phosphorus vacancy near the interface of Al2O3 with the In-terminated (001) surface of InP, 1.9 Å into the InP from interface 2, the lower cation-terminated (001) face of InP against Al2O3, at a site bonded to 4 In | HISS (remark: one site in one model; the defect moves or rebonds away from this site; includes a wider rearrangement of the stack; the same calculation in HSE06 missed its lab check) | defect transition level (+3/+1) above EV of InP 1.30 eV